Computed values

crystal; case; method; remark; result
gaseous WH⁻; quintet, anion of: tungsten monohydride; ωB97X-D3(BJ); -; "W Hirshfeld charge -0.78 e; H Hirshfeld charge -0.22 e; net Hirshfeld spin population at the W site 3.98; net Hirshfeld spin population at the H site 0.02"
gaseous WCl2Br⁻; quintet, anion of: bromodichlorotungsten; ωB97X-D3(BJ); -; "W Hirshfeld charge 0.10 e; lowest Cl Hirshfeld atomic charge -0.37 e; maximum Hirshfeld partial charge among the Cl atoms -0.34 e; Br Hirshfeld charge -0.39 e; net Hirshfeld spin population at the W site 3.52; lowest integrated spin density on a single Cl atom (Hirshfeld partitioning) 0.14"
gaseous W(CO)4(CNMe); name: tetracarbonyl(methyl isocyanide)tungsten; ωB97X-D3(BJ); -; "W Hirshfeld charge 0.12 e; min. signed Hirshfeld charge on one CO ligand -0.14 e; highest Hirshfeld charge on any carbonyl ligand -0.04 e; Hirshfeld charge on the methyl isocyanide ligand 0.18 e"
gaseous WO2(OH)⁺; singlet, cation of: hydroxodioxotungsten; ωB97X-D3(BJ); -; "W Hirshfeld charge 1.34 e; partial charge (Hirshfeld) per terminal O on the central W -0.20 e; total Hirshfeld charge on the hydroxido ligand 0.05 e"
gaseous WF2Cl3⁻; triplet, anion of: trichlorodifluorotungsten; ωB97X-D3(BJ); -; "W Hirshfeld charge 0.46 e; Hirshfeld partial charge on each fluorine atom -0.24 e; lowest Cl Hirshfeld atomic charge -0.38 e; maximum Hirshfeld partial charge among the Cl atoms -0.23 e; net Hirshfeld spin population at the W site 1.59; Hirshfeld Nα − Nβ for each F atom 0.06"
gaseous WOCl2; name: dichlorooxotungsten; ωB97X-D3(BJ); a ground state's spin is unsure; "W Hirshfeld charge 0.61 e; O Hirshfeld charge -0.29 e; Hirshfeld partial charge on each chlorine atom -0.16 e; net Hirshfeld spin population at the W site 1.85; net Hirshfeld spin population at the O site -0.04; Hirshfeld Nα − Nβ for each Cl atom 0.10"
gaseous W(PH3)⁻; quartet, rearranged, anion of: (phosphine)tungsten; ωB97X-D3(BJ); -; "W Hirshfeld charge -0.38 e; net Hirshfeld spin population at the W site 2.86"
gaseous WF5(NHtBu)⁻; doublet, anion of: (tert-butylamido)pentafluorotungsten; ωB97X-D3(BJ); -; "W Hirshfeld charge 0.66 e; lowest F Hirshfeld atomic charge -0.34 e; maximum Hirshfeld partial charge among the F atoms -0.26 e; Hirshfeld charge on the tert-butylamido ligand -0.24 e; net Hirshfeld spin population at the W site 0.79; lowest integrated spin density on a single F atom (Hirshfeld partitioning) 0.00"
gaseous WO2(NH2)⁻; singlet, anion of: amidodioxotungsten; ωB97X-D3(BJ); -; "W Hirshfeld charge 0.17 e; Hirshfeld partial charge on each oxygen atom -0.49 e; Hirshfeld charge of the amido ligand -0.18 e"